First-principles data

Compound & Space group & Case & Theory & Remark & γ_surf [J/m^2] \\
\hline
YHf₅N₄ & C2/m, monoclinic & (201) slab & r2SCAN & - & 2.1 \\
Sc3AlB & Pm-3m & (210) surface & r2SCAN & - & 1.5 \\
CrGe₂ & P6₂22, hexagonal & (101̄1) slab, spin polarization neglected & PBEsol & - & 1.3 \\
HfNbB₂ & Amm2, orthorhombic & (001) slab & r2SCAN & - & 2.6 \\
kesterite AgCuZnSnSe₄ & - & (110) slab & r2SCAN & may be polar & 0.4 \\
thorium monoarsenide & Fm3̄m, cubic & (100) slab & r2SCAN & - & 0.9 \\
AgCuHgSnTe₄ & I4̄, tetragonal & (102) slab & r2SCAN & - & 0.3 \\
ThMn₄Al₈ & I4/mmm, tetragonal & (100) slab & r2SCAN & - & 1.5 \\
SrMg8Al4 & I4/mmm & (001) surface & r2SCAN & - & 0.8 \\
Y₆C₂N & C2/m, monoclinic & (101̄) slab & r2SCAN & - & 1.3 \\
Sr₃SbBO₃ & P6₃/mmc, hexagonal & (101̄3) slab & r2SCAN & may be polar & 0.9 \\
ScMg₂ & Cmcm, orthorhombic & (041) slab & r2SCAN & - & 1.0 \\
La₃Tl & Pm3̄m, cubic & (211) slab & r2SCAN & - & 0.9 \\
Mo₂MnB₂ & P4/mbm, tetragonal & (110) slab & r2SCAN & - & 3.4 \\
Ca₂Pt₄Zn₃ & Cmce, orthorhombic & (131) slab & r2SCAN & - & 1.3 \\
AgHgBr₃ & P2₁/m, monoclinic & (101) slab & r²SCAN+D4 & perhaps lowered by a distortion & 0.2 \\
PtSnSe & P2₁3, cubic & (110) slab & r²SCAN+rVV10 & - & 1.3 \\
Tb₃NS₃ & Pnma, orthorhombic & (101) slab & r²SCAN+D4 & - & 0.8 \\
Gd₃CuO₆ & Cmc2₁, orthorhombic & (221) slab & r2SCAN & - & 1.0 \\
pyrite-type ruthenium disulfide & - & (210) slab & r²SCAN+rVV10 & may be polar & 1.9 \\
Hf₆PtSn₂ & P6̄2m, hexagonal & (112̄0) slab & r2SCAN & - & 1.9 \\
La₃Si & P4₂/n, tetragonal & (111) slab & PBEsol & - & 1.0 \\
Li₂HgSiSe₄ & I4̄2m, tetragonal & (101) slab & r2SCAN & perhaps lowered by a distortion & 0.5 \\
diniobium carbide & P3̄m1, trigonal & (011̄1) slab & r2SCAN & - & 2.5 \\